{"compound": "single Nb adatom at a close-packed step of Pt(100)", "method": "transition-state theory on PBEsol with r2SCAN+rVV10's prefactor", "remark": "the same calculation in r2SCAN+rVV10 missed its lab check on barriers; the adatom is metastable, as it's lower once it enters or rearranges the surface; the prefactor is assumed, and may be tenfold off", "Γ_ex per path for step descent at 25 °C [s⁻¹]": 1e+08, "Γ_ex per path for step descent at 100 °C [s⁻¹]": 8.4e+08, "Γ_ex per path for step descent at 250 °C [s⁻¹]": 9.1e+09, "Γ_ex per path for step descent at 400 °C [s⁻¹]": 3.4e+10}
{"compound": "a single Sn adatom at a B step (with a triangular microfacet) of Au(111)", "method": "transition-state theory on RPBE with r2SCAN+rVV10's prefactor", "remark": "the same calculation in r2SCAN+rVV10 missed its lab check on barriers; the prefactor is assumed, and may be tenfold off; only a scale, as the barrier is under 3 kT", "Γ_ex per path for step descent at 25 °C [s⁻¹]": 1.4e+11, "Γ_ex per path for step descent at 100 °C [s⁻¹]": 2.4e+11, "Γ_ex per path for step descent at 250 °C [s⁻¹]": 4.2e+11, "Γ_ex per path for step descent at 400 °C [s⁻¹]": 5.8e+11}